Simulation summary

Task: estimate the optB86b-vdW result for orthorhombic PtIrGeSi (100) (space group Pmn2$_1$, no. 31) (10.8-Å-thick slab) (remark: doubtful: it includes the strain energy of another functional's geometry).
Answer: surface energy 1.97 J/m²

Task: estimate the PBE result for tetragonal Ga$_3$As$_2$Sb (100) (space group I-4m2, no. 119) (4.2-Å-thick slab).
Answer: electron affinity 3.93 eV